First-principles data

Task: estimate the PBEsol result for Sc<sub>5</sub>In<sub>6</sub> (Immm).
Answer: shear modulus 32 GPa and Young's modulus (Y) 84 GPa

Q: What does r2SCAN give for GaZr<sub>4</sub>Se<sub>8</sub> (R-3m)?
A: The total magnetic moment per atom is 0.0 μ_B/atom.

Q: What does r2SCAN give for Sr<sub>4</sub>SiN<sub>4</sub> (P-1)?
A: The shear modulus is 33 GPa and the Young's modulus (Y) is 87 GPa.

Task: estimate the HSE06 result for CuIn<sub>2</sub>PS<sub>2</sub> (Cm).
Answer: total magnetic moment per atom 0.0 μ_B/atom

Task: estimate the r2SCAN result for PbCuO<sub>2</sub>(121) surface (Imma).
Answer: IP 5.3 eV

Task: estimate the r2SCAN result for La2MgO2Se2 (P-4m2).
Answer: formation energy from the elements -2.9 eV/atom

Task: estimate the r2SCAN result for ZrRhP (Pnma).
Answer: crystallographic density D<sub>x</sub> 8.15 g cm⁻³, decomposition energy (negative if stable) -187 meV per atom, cohesive energy 6.23 eV/atom and DOS(E<sub>F</sub>) 0.08 per eV per atom

Task: estimate the r2SCAN result for CaZnSi (P6<sub>3</sub>/mmc).
Answer: crystallographic density D<sub>x</sub> 3.51 g cm⁻³, decomposition energy (negative if stable) -55 meV per atom, cohesive energy 3.27 eV/atom and DOS(E<sub>F</sub>) 0.14 per eV per atom

Task: estimate the PBEsol result for Ti<sub>2</sub>Rh<sub>5</sub>Al (Pbam).
Answer: shear modulus 111 GPa and Young's modulus (Y) 289 GPa

Task: estimate the r2SCAN+rVV10 result for Fe<sub>3</sub>Al<sub>2</sub>Ge (P-3m1) (treated as non-magnetic).
Answer: atomic volume 11 Å^3/atom

Task: estimate the HSE06 result for K2SnTe3 (Cmce).
Answer: calculated E<sub>g</sub> 1.8 eV

Task: estimate the a learned potential (on structures that it relaxed and DFT didn't) result for spinel MnFe<sub>2</sub>O<sub>4</sub> (Fd-3m) (ion: Cu, by: interstitial, directions: 1).
Answer: ML-potential diffusion barrier for interstitial copper along the most favourable path 0.171 eV

Task: estimate the r2SCAN+rVV10 result for alpha-Ca<sub>3</sub>N<sub>2</sub>.
Answer: formation energy from the elements -1.0 eV/atom
Measurements on it find a formation enthalpy of -103.2 kcal/mol.

Q: What does r2SCAN give for Ge15TcTe8Se8 (P1)?
A: The shear modulus is 21 GPa and the Young's modulus (Y) is 51 GPa.

Task: estimate the r2SCAN result for ScPtP(11-22) surface (P-6m2).
Answer: work function Φ 4.3 eV

Q: What does r2SCAN+rVV10 give for Cu<sub>2</sub>MgSnSe<sub>4</sub>(213) surface (I-4) (remark: may be polar)?
A: The surface formation energy is 0.6 J m⁻².

Q: What does r2SCAN+rVV10 give for InTeS (P2<sub>1</sub>/c)?
A: The atomic volume is 32 Å^3/atom.

Task: estimate the r2SCAN+rVV10 result for Zr<sub>3</sub>CBi (Cmcm).
Answer: total magnetic moment per atom 0.0 μ_B/atom

Q: What does r2SCAN give for TiGeSb (P4/nmm)?
A: The total magnetic moment per atom is 0.0 μ_B/atom.

Task: estimate the RPBE result for Fe<sub>2</sub>Ni<sub>5</sub>Al(114) surface (I4/mmm).
Answer: ΔE<sub>ads</sub>(OH) at the RPBE level -0.36 eV, Cl adsorption energy (RPBE) -1.23 eV and difference in adsorption energy (Cl minus OH) calculated with the RPBE functional -0.864 eV

Q: What does r2SCAN give for Hf6CoGa2 (P-62m)?
A: The formation energy from the elements is -0.4 eV/atom.

Q: What does r2SCAN give for CoGa<sub>2</sub>Al<sub>6</sub> (P-62m)?
A: The incompressibility is 87 GPa.

Task: estimate the the study of a defect in HSE06 (with r2SCAN's lattice and size correction) result for an As-for-Ti substitution (As<sub>Ti</sub>) in ordered Ba<sub>0.25</sub>Sr<sub>0.75</sub>TiO<sub>3</sub> (I4mm).
Answer: defect acceptor charge transition level (CTL) relative to E<sub>V</sub> from the HSE06 hybrid functional 3.05 eV, ionisation energy of the defect's deepest level with respect to the nearer band edge (HSE06) 0.42 eV and HSE06 depth of the As donor level below the CBM 0.42 eV

Task: estimate the r2SCAN result for interstitial B in Ti4GaN2 (Cmcm).
Answer: single-atom boron binding energy in the host -2.29 eV, volume occupied by a single inserted B atom 8.9 Å^3 and Δμ<sub>tot</sub> of the cell upon incorporation of a single B atom 0.00 μB